1. YSc2InN4 (I4/mmm, No. 139): PBEsol (remark: doubtful) static dielectric constant 119
2. LiO4Cl (Cmcm): PBE static dielectric constant 8
3. ordered BaSe0.5S1.5 (P1, No. 1): PBE static dielectric constant 11
4. NaLiMg2V2O8 (Amm2, No. 38): PBE static dielectric constant 12